an antiparallel bilayer of SnSe2 in AbC AcB stacking, sites lettered from the bottom, anions in capitals, in an applied vertical field D/ε0, positive upward, atoms held fixed, steps are vacuum above minus below, without the applied field's own drop | rev-vdW-DF2 (remark: not checked against measurements) | electrostatic potential step Δφ at 2 V/nm 2232.0 mV
amorphous In-Ga-Zn oxide (In:Ga:Zn = 3:1:2), O atom (bonded to 2 In and 1 Zn; to 3 In and 1 Zn without the defect; 2.50 Å from the defect) at an O vacancy (charge +2; the missing O was bonded to 2 In and 1 Ga; nearest metals In at 2.3 Å, In at 2.4 Å, Ga at 2.6 Å, Zn at 3.4 Å and Ga at 3.5 Å) | r2SCAN (remark: not checked against measurements; a learned potential made the glass; without the cell's charged background, about 0.2 eV higher per unit of positive charge; with the core hole its sign may differ) | O 1s BE shift (initial state only) vs. mean O BE of the defect-free film -0.74 eV | O 1s binding energy shift in the initial-state approximation, relative to the same atom without the defect -0.03 eV
tetrakis(dimethylamido)hafnium(IV) on the bare (110) face of molybdenum, adsorbed as the whole molecule, 0.89 per square nanometre | r2SCAN+rVV10 | sum of the net atomic Bader charges over the adsorbate -0.42 e | work function change upon adsorption -1.68 eV
amorphous Ga-Zn oxide (Ga:Zn = 1:1), Zn atom (neighbours O at 1.84, 1.91 and 2.05 Å; nearest metal Zn at 2.87 Å; 2.02 Å from the defect) at an O vacancy (charge +1; the missing O was bonded to 2 Ga and 2 Zn; nearest metals Ga at 1.7 Å, Zn at 2.0 Å, Ga at 2.5 Å, Zn at 2.7 Å and Zn at 2.9 Å) | r2SCAN (remark: a learned potential made the glass; this form is never the stable one in HSE06) | local s spin magnetization inside the PAW sphere 0.013 electrons | on-site p spin magnetisation within the PAW radius 0.027 electrons | atomic d spin population ρ_d within the PAW radius 0.015 electrons